Computed values

Crystal & Space group & Case & Method & Remark & Result \\
\hline
CoAuIn$_3$ intermetallic & P3m1 & - & LDA & - & density of states N(E) averaged over approximately E$_F$ ± 0.2 eV 0.321 states/eV per atom \\
cubic perovskite KNiF3 & Pm-3m & - & PBE+U & - & m$_e$* 2.28 m_0 \\
ordered GaP$_{0.5}$As$_{0.5}$ & P$\bar{4}$m2 & fixed In$_2$PAs cell & PBE & without LO-TO splitting & highest Γ-point phonon frequency 238 1/cm \\
ordered Ta$_{0.75}$Nb$_{0.25}$C & C2/m & +1% strain along [001], no Poisson relaxation & r2SCAN & - & mean nearest-neighbour distance 2.235 Å; smallest first-neighbour distance of niobium 2.255 Å; maximum first-shell bond length around niobium 2.267 Å \\